Computed values

Formula & Symmetry & Case & Theory & Density of states within about 0.4 eV of the Fermi level [states/eV per atom] \\
\hline
HfRuNiSi2 & I-4m2 & neutral Ru-on-Hf antisite, 25-atom cell & DFT-HSE06 & 0.356 \\